DFT results

optB88-vdW//rev-vdW-DF2 run on CCC* dissociation into C2* and C* on the Si-terminated TaSi2(10-12) surface (remark: the same calculation in rev-vdW-DF2 missed its lab check; the surface itself rearranges) finished: Ea from the adsorbed reactant = 1.87 eV
r2SCAN+rVV10//rev-vdW-DF2 run on formation of surface-bound AlI2 and acac fragments from Al(acac)I2 adsorbed on the Al/Ni-terminated (110) facet of NiAl, acac: acetylacetonate (remark: the same calculation in rev-vdW-DF2 missed its lab check; the path may rise further; only an estimate, as no saddle converged; further bonds break past the saddle) finished: Ea from the adsorbed reactant = 0.61 eV, transition-state energy relative to the gas-phase reactant = -0.74 eV